First-principles data

r2SCAN predicts that Al8Fe4Dy in I4/mmm has an electric field gradient V_zz at Fe of -2.25 ×10²¹ V/m² and an EFG asymmetry parameter η at the Fe site of 0.22.